First-principles data

## W substituting for Hf near the a-HfO2/a-SiO2 interface, site in the amorphous HfO2 film, 0.3 Å off interface 2, CN = 7 (O)
r²SCAN results
remark: one site in one model; the same calculation in HSE06 missed its lab check
transition level above valence band of amorphous HfO2 (0/-1): 3.33 eV

## an O vacancy near the interface of amorphous HfO2 on amorphous Al2O3, 0.9 Å into the amorphous Al2O3 from interface 1, at a site bonded to 2 Al + 1 Hf
TASK results
remark: one site in one model; a metastable level in HSE06; the same calculation in HSE06 missed its lab check
transition level above valence band of amorphous HfO2 (+1/0): 2.98 eV